First-principles data

formula, symmetry, functional, cell volume per atom [A^3/atom]
NbCrN₂, P3m1, r2SCAN, 12
AlBAs₂, R3m, PBE, 19
Cd₄S₂TeSe, Pm, PBE, 29
ScYSi₂O₇, C2, PBEsol, 12